formula  symmetry  case  method  remark  V$_{LDA}$ [A^3/atom]  LDA formation energy [eV per atom]  observed
BePO$_{3}$F  No. 146  compare: mixture  DFT (LDA)  -  17.19  -2.810  -
Y$_{2}$SbAs  No. 166  compare: mixture  DFT (LDA)  -  25.36  -1.421  -
TmPd2Sb  Fm-3m  compare: mixture  DFT (LDA)  4f levels left out  17.90  -0.902  -
Hf5Si3  P63/mcm  compare: mixture  DFT (LDA)  -  17.56  -0.804  formation enthalpy = -133.5 kcal/mol (298 K)